We ran r2SCAN meta-GGA on an O atom (of a hydroxyl; neighbours Ga at 2.01 Å (which has 5 O), Ga at 2.10 Å (5 O), Ga at 2.17 Å (5 O); H at 0.969 Å; 0.97 Å from the defect) at an O vacancy holding two H (charge +2; as one H on metal and a hydroxyl; the missing O was bonded to 1 In and 2 Ga; nearest metals Ga at 2.0 Å, In at 2.0 Å, Ga at 2.5 Å, Zn at 3.5 Å and Ga at 3.5 Å) in amorphous mixed oxide of indium, gallium and zinc in the atomic proportions 2:3:1 (remark: such values missed their lab check; a learned potential made the glass) and found that its NQCC C_Q for ¹⁷O is -5.99 MHz and its ηQ is 0.44. When an O atom (bonded to 2 In and 1 Zn; 3.08 Å from the defect) at an O vacancy holding one H (charge -1; as H on metal; the missing O was bonded to 2 In and 1 Ga; nearest metals In at 1.4 Å, In at 2.1 Å, Ga at 2.7 Å, Ga at 3.2 Å and Zn at 3.2 Å) in a-InGaZnO4 (low density, 5.53 g/cc) is calculated with HSE06 on r2SCAN geometries (remark: such values missed their lab check; a learned potential made the glass; it may ionize in a larger cell; metals trap two of the electrons, and in HSE06 such forms are almost never as stable as charge +1), the NQCC C_Q for ¹⁷O is 5.16 MHz. When an O atom (bonded to 1 In and 3 Zn; to 1 In and 2 Zn without the defect; 2.68 Å from the defect) at interstitial H (charge -1; as H on metal; nearest metals Zn at 1.7 Å, In at 1.9 Å, Zn at 2.6 Å, Zn at 2.8 Å and Zn at 3.2 Å) in amorphous In-Zn mixed oxide with a molar In-to-Zn ratio of 1:3 is calculated with r2SCAN meta-GGA (remark: such values missed their lab check; a learned potential made the glass; usually not the lowest form at this charge), the NQCC C_Q for ¹⁷O is -1.91 MHz and the ηQ is 0.89. When an O atom (bonded to 4 In; 2.20 Å from the defect) at interstitial H (charge -1; as H on metal; nearest metals In at 1.8 Å, In at 2.2 Å, In at 2.5 Å, In at 3.0 Å and In at 3.1 Å) in amorphous In-Ga mixed oxide with a molar In-to-Ga ratio of 3:1 is calculated with LAK on r2SCAN geometries (remark: such values missed their lab check; a learned potential made the glass; usually not the lowest form at this charge), the NQCC C_Q for ¹⁷O is -2.03 MHz. When an O atom (neighbours Zn at 2.00 Å (which has 4 O), Zn at 2.02 Å (4 O), In at 2.18 Å (5 O), In at 2.25 Å (6 O); 2.7 Å from the defect) at an O vacancy (charge 0; the missing O was bonded to 2 Ga and 1 Zn; nearest metals Ga at 1.4 Å, Ga at 1.7 Å, Zn at 2.0 Å, Zn at 3.0 Å and In at 3.2 Å) in amorphous mixed oxide of indium, gallium and zinc in the atomic proportions 2:1:2 is calculated with LAK on r2SCAN geometries (remark: such values missed their lab check; a learned potential made the glass), the NQCC C_Q for ¹⁷O is 2.45 MHz and the ηQ is 0.41. We ran r2SCAN meta-GGA on an O atom (bonded to 4 In; 3.55 Å from the defect) at interstitial H (charge +1; as a hydroxyl; nearest metals In at 2.6 Å, In at 2.6 Å, In at 2.8 Å, In at 2.9 Å and In at 3.1 Å) in amorphous mixed oxide of indium, gallium and zinc in the atomic proportions 3:1:1 (remark: such values missed their lab check; a learned potential made the glass) and found that its NQCC C_Q for ¹⁷O is -3.00 MHz and its ηQ is 0.62. We ran LAK on r2SCAN geometries on an O atom (bonded to 3 In; 2.88 Å from the defect) at an O vacancy holding one H (charge -1; as H on metal; the missing O was bonded to 3 In; nearest metals In at 2.1 Å, In at 2.1 Å, In at 3.1 Å, In at 3.6 Å and Ga at 3.7 Å) in amorphous mixed oxide of indium, gallium and zinc in the atomic proportions 10:1:1 (remark: such values missed their lab check; a learned potential made the glass; it may ionize in a larger cell; metals trap two of the electrons, and in HSE06 such forms are almost never as stable as charge +1; includes a lasting rearrangement of the glass) and found that its NQCC C_Q for ¹⁷O is 5.66 MHz. When an O atom (bonded to 3 In and 1 Zn at 1.93 to 2.21 Å) in amorphous mixed oxide of indium, gallium and zinc in the atomic proportions 3:1:2 (quenched, defect-free, sample ID 3) is calculated with r2SCAN meta-GGA (remark: such values missed their lab check; a learned potential made the glass), the NQCC C_Q for ¹⁷O is 2.52 MHz and the ηQ is 0.30.